alpha-aluminum(III) oxide, pair made of a Zn dopant on an Al site and the H interstitial (Zn_Al–Hᵢ), charge +1, spin 1/2, about C1 symmetry, nucleus: Al with 6 O at 1.83 to 2.11 Å, 1.98 Å from the atom with the most spin | HSE06 (remark: the isotropic part lacks core polarization) | isotropic component of the aluminum-27 hyperfine interaction -12.5 MHz | axial part b of the aluminum-27 hyperfine interaction (A∥ = A_iso + 2b) 0.88 MHz
reaction Ta((CH3)3CN)(HN(CH3)2)(N(CH3)2)N* → Ta((CH3)3CN)(N(CH3)2)N* + HN(CH3)2* on N-terminated ε-TaN(10-11) | r2SCAN+rVV10//rev-vdW-DF2 (remark: this method puts whole depositions too far uphill) | energy change of the surface reaction, each species adsorbed on its own -0.91 eV